DFT results

compound & symmetry & system & functional & remark & result \\
\hline
Al & Fm-3m, cubic & migration of a lattice Al atom into a neighboring V_Al site, 2.83 Å jump with fractional vector 0, 0.5, 0.5 & PBEsol + a wind-force scattering model & the same calculation in r2SCAN missed its lab check & wind effective valence times resistivity, K, with the current parallel to the atomic jump (negative sign for a wind force along the electron flow) -84 μΩ cm \\
polar orthorhombic (Pca21) Hf0.5Zr0.5O2 with Ga on 6.25% of the cation sites and compensating vacancies on 1.56% of the O sites & - & (001) film at -3% biaxial strain, one quasi-random Hf15Zr15Ga2O63 cell, uniform polarization reversal through the tetragonal structure & r2SCAN+rVV10 & this method missed its lab check; real films switch at far lower fields & intrinsic coercive field from the maximum slope of the switching path, forward 11.0 MV/cm; intrinsic coercive field for backward switching, from the steepest slope of the energy path 10.0 MV/cm \\
Sn_Ti in γ-TiAl(110) (Al termination, site depth 4.2 Å) & - & indices of the four-atom cell & rev-vdW-DF2 & - & height of Sn relative to the top atomic plane of the clean surface -4.11 angstrom; distance of Sn from the ideal lattice position 0.04 angstrom; distance from the tin atom to its nearest titanium neighbor 2.75 angstrom; distance from the tin atom to its nearest aluminum neighbor 2.92 angstrom; Bader charge on Sn -1.10 e; maximum displacement of the host atoms 0.11 angstrom \\
clean (110) surface of tungsten & - & reaction Mo(NMe2)4 → Mo(NMe2)3* + NMe2* (Mo(NMe2)4 = tetrakis(dimethylamido)molybdenum) at a full inhibitor layer of butanethiol (bound by BuSH → C4H9* + S* + ½ H2; 2.7 per nm²), less one molecule per cell,, 1.48 nm² cell & rev-vdW-DF2//r2SCAN+rVV10 & not checked against measurements; the inhibitors move aside, over an unknown barrier; the top may be a constrained point on the way into the layer & transition-state energy relative to the separated reactants 0.32 eV; shift of the transition-state energy by the inhibitor, inhibited less uninhibited surface, each at its best site 4.55 eV \\
gaseous Hf(O)H⁺ & - & triplet, rearranged, cation of: hydridooxohafnium & r2SCAN-D4//ωB97X-D3(BJ) & - & singlet–triplet electronic energy gap (ES − ET) 0.21 eV \\
intermetallic Lu6Ni2Sn & Immm, orthorhombic & r2SCAN structure, axes a < b < c & GGA-PBEsol & - & ⟨vF⟩ 1.85 ×10⁵ m/s \\
Si dangling bond (backed by three O) with added H near the interface of SiO2 on Si0.75Ge0.25(110) strained to Si & - & 4.3 Å into the amorphous SiO2 from interface 2 & r²SCAN & one site in one model; shallow levels aren't counted; a lower structure may be missing & lowest-energy charge state over the entire Si0.75Ge0.25 bandgap 0.00 e \\
gas-phase dissociative electron attachment e⁻ + AlMe(NMe2) → AlMe + NMe2⁻ & - & - & B2GP-PLYP-D3(BJ)//ωB97X-D3(BJ) & not checked against measurements & thermochemical threshold at 0 K 1.97 eV \\
dissociative ionization of gaseous LuI by electron impact to form Lu⁺ + I + 2 e⁻ & - & - & PBE0-D3(BJ)//ωB97X-D3(BJ) & not checked against measurements; includes a large, rough spin-orbit shift & thermochemical threshold at 0 K 9.50 eV \\
gaseous SiFBrI & - & name: bromofluoroiodosilyl radical & CCSD(T)//ωB97X-D3(BJ) & not checked against measurements & VIE 8.72 eV; vertical electron affinity EA_v 2.08 eV; adiabatic electron affinity (AEA) 3.05 eV; VDE of the anion 3.68 eV \\
reaction H2* → 2 H* on Si-terminated tetragonal MoSi2(112) precovered with 12.1 Si per nm² & - & 1.24 nm² cell & r2SCAN+rVV10//rev-vdW-DF2 & the same calculation in rev-vdW-DF2 missed its lab check on clean surfaces' barriers; the surface itself rearranges; the layer rearranges into a lower form than its reference; it binds differently on the clean surface & transition-state destabilisation relative to the clean surface, both energies referenced to the gas (positive = less stable) -0.20 eV \\
intermetallic RuAl & Pm-3m, cubic & substitutional Pd on the Al site at the [001](110) unstable stacking fault & r²SCAN & this method probably overstates the magnetism & local magnetic moment on Pd in the site adjacent to the fault plane 0.05 Bohr magnetons; m_Pd away from the fault (bulk-like site) 0.00 Bohr magnetons \\
a-InGaZnO (In:Ga:Zn = 1:1:4) & - & O atom (bonded to 1 Ga and 2 Zn; 3.49 Å from the defect) at an O vacancy holding one H (charge +1; as H on metal; the missing O was bonded to 4 Zn; nearest metals Zn at 2.1 Å, Zn at 2.3 Å, Zn at 2.4 Å, Zn at 2.6 Å and Zn at 3.3 Å) & r²SCAN & not checked against measurements; a learned potential made the glass; includes a lasting rearrangement of the glass; without the cell's charged background, about 0.2 eV higher per unit of positive charge; with the core hole its sign may differ & O 1s BE shift (initial state only) vs. mean O BE of the defect-free film 0.23 eV; ΔEB(O 1s, initial state) with respect to the same site in the defect-free cell 0.37 eV \\
the reaction CH2N* → HCN* + H* on Ru(10-11) & - & - & rev-vdW-DF2 & this method missed its lab check & intrinsic activation energy of the surface step, from the adsorbed reactant 0.42 eV \\
α-cristobalite SiO2(101) surface with 4.9 single silanol groups per nm² & - & surface O atom (bonded to Si, and to Hf of the adsorbate; 0.3 Å below the adsorbate-free surface's top heavy atom) beside the adsorbed product of the step O-HfI3* + H2S → O-HfI2(SH)* + HI (earlier: HfI4 binds at O-H and loses I as HI), coverage 0.61 per nm² & PBEsol ΔSCF on r2SCAN+rVV10 geometries & its lab check passed, but had no case like this; the product may have lower forms & O 1s core-electron binding energy (CEBE) from the adsorbate-free substrate's vacuum level on a scale anchored to one measured line 537.12 eV; O 1s relative binding energy (substrate line set to zero) -0.82 eV \\
isolated neutral Be–Ba diatomic system & - & lowest electronic state found, relative to the separate atoms & scalar-relativistic LDA & not checked against measurements & interaction energy at a separation of 0.9 Å 82.70 eV; interaction energy at a separation of 1 Å 57.17 eV; interaction energy at a separation of 1.1 Å 39.42 eV; interaction energy at a separation of 1.2 Å 27.02 eV; interaction energy at a separation of 1.3 Å 18.50 eV; interaction energy at a separation of 1.4 Å 12.76 eV \\
H interstitial at the Σ3 (112)[1-10] symmetric tilt grain boundary in CsCl-type RhAl & - & most stable site, one solute atom per 0.87 nm² & r²SCAN & - & nearest Rh neighbor distance of the H solute 1.69 angstrom; nearest Al neighbor distance of the H solute 2.18 angstrom; net atomic charge of the H solute (Bader) -0.38 e; Voronoi polyhedral volume of the H solute atom 8.3 Å^3 \\
a-InGaZnO (In:Ga:Zn = 1:3:2) & - & hydroxyl's H at an O vacancy holding two H (charge +2) & r²SCAN & such values missed their lab check, which had only other elements; a learned potential made the glass; some sites include a lasting rearrangement of the glass & arithmetic mean of the ²H C_Q magnitudes at 6 sites 0.249 MHz; ²H C_Q magnitude (min. of 6 sites) 0.202 MHz; largest absolute ²H quadrupole coupling constant C_Q among 6 sites 0.285 MHz; variability (1 SD) in the magnitude of the ²H QCC (C_Q) across 6 sites 0.035 MHz \\
diamond cubic Si & Fd-3m & Tl on Si's site & HSE & - & distance between Tl and its nearest neighbor Si in the 0 charge state 2.51 angstrom; off-center distance of the Tl dopant, charge state 0 0.09 angstrom; distance between Tl and its nearest neighbor Si in the -1 charge state 2.50 angstrom; off-center distance of the Tl dopant, charge state -1 0.03 angstrom \\
a-InGaZnO (In:Ga:Zn = 1:1:2) & - & Ga atom (bonded to 5 O; 3.69 Å from the defect) at interstitial H (charge -1; as a hydroxyl; nearest metals Zn at 2.4 Å, Zn at 2.5 Å, Zn at 2.6 Å, In at 2.8 Å and Zn at 3.1 Å) & HSE06 on r2SCAN geometries & such values missed their lab check; a learned potential made the glass; it may ionize in a larger cell; metals trap two of the electrons, and in HSE06 such forms are almost never as stable as charge +1 & ⁷¹Ga quadrupolar coupling constant C_Q -11.7 MHz \\
gas-phase reaction cyclo[CH2CH2CH2CHCH] → cyclo[CH2CHCH2CHCH] + H & - & - & rev-vdW-DF2//PBE0-D3(BJ) & not checked against measurements & molar enthalpy of reaction at 298 K 395.9 kJ/mol \\
Rh2Si (rhodium silicide) & Pnma, orthorhombic & 0.2 at.% excess Rh & RPBE + transition-state theory with r2SCAN vibrations & the same calculation in r2SCAN missed its lab check on diffusion in compounds; a lower path may exist & diffusion activation energy Q in the c direction at 300 °C for net transport of entire formula units (not tracer diffusion) 3.09 eV; log10 Dc of whole formula units (Dc in cm²/s, net transport along c, not tracer) at 100 °C -43.6; log10 Dc of whole formula units (Dc in cm²/s, net transport along c, not tracer) at 300 °C -29.2; log10 Dc of whole formula units (Dc in cm²/s, net transport along c, not tracer) at 400 °C -25.1 \\
one In atom on free-standing pristine monolayer InSe & - & where it lands, in a periodic sheet of 64 atoms & r2SCAN+rVV10 & the spin state depends on the k-mesh & HOMO level, with the atom-side vacuum level as zero -3.86 eV; energy of the lowest unoccupied state referenced to the atom-side vacuum level -3.80 eV \\
zinc blende Al0.75Sc0.25N with Zr on 6.25% of the cation sites and compensating vacancies on 2.08% of the cation sites & - & stress-free, one quasi-random Al32Sc12Zr3N48 cell & GGA-PBEsol & not checked against measurements & energy referenced to the wurtzite polymorph 129.0 meV per formula unit \\
sinoite (Si2N2O) & - & nitrogen vacancy paired with a fluorine dopant on an oxygen site, charge -2, atom: N with 3 Si at 1.68 to 1.91 Å, 2.5 Å from the defect & PBEsol ΔSCF on r2SCAN geometries & such values missed their lab check & N 1s BE shift vs. pristine crystal -2.23 eV \\
gas-phase dissociative electron attachment e⁻ + Ir(MeCp)(CO)2 → Ir(CO)2 + MeCp⁻ & - & - & r2SCAN-D4//ωB97X-D3(BJ) & not checked against measurements & thermochemical threshold at 0 K 2.53 eV \\
SiC & P6_3mc, hexagonal & 4H polytype, in uniaxial strain normal to (10-10), lateral lattice held & r²SCAN & - & small-strain constrained modulus 528 GPa \\
monoclinic ZrO2 & P21/c & Cl on O's site next to interstitial H, in its lowest form at each charge & HSE & not checked against measurements & lowest principal value of the force dipole tensor at defect charge q = +2, Fermi level at the top of the valence band (positive when it dilates the crystal) 2.5 eV; intermediate principal value of the elastic dipole tensor (positive = expansive) for charge state +2, Fermi level at the VBM 8.0 eV; P1 in the +2 charge state for EF = Ev (elastic dipole principal values ordered P1 ≥ P2 ≥ P3, positive for dilatation of the crystal) 22.4 eV \\
Si2Cl6* → 2 SiCl3* on Si-terminated NbSi2(10-12) & - & - & harmonic transition-state theory on rev-vdW-DF2 & this method missed its lab check on barriers; the path may rise further; only an estimate, as no saddle converged & decadic logarithm of the forward rate coefficient in s⁻¹ at 200 °C 8.9; decadic logarithm of the forward rate coefficient in s⁻¹ at 300 °C 9.5; decadic logarithm of the forward rate coefficient in s⁻¹ at 400 °C 9.8; common logarithm of the rate constant of the back reaction in s⁻¹ per site, at 300 °C and unit coverages -2.6; reactive sticking coefficient at 300 °C (log10) -3.4 \\
alpha-Al2O3 & - & chromium in an interstitial position & r2SCAN with HSE06 band edges & a lower state may be missing; the guest may have taken a host atom's site; a further charge may be stable; the carriers may be the host's own; a charge may not be stable & upper limit of the stable charge-state range 4 e \\
Al(C2H5)3 adsorbed on Al-terminated θ-CuAl2(001) precovered with 8.2 Cl per nm² & - & 1.46 nm² cell & r2SCAN+rVV10//rev-vdW-DF2 & a rough estimate, and no saddle & adlayer penetration energy, referenced to the gas-phase molecule 0.17 eV \\
gas-phase dissociative electron attachment e⁻ + SnH2(vinyl) → SnH(vinyl)⁻ + H & - & - & B2GP-PLYP-D3(BJ)//ωB97X-D3(BJ) & not checked against measurements & thermochemical threshold at 0 K 0.78 eV \\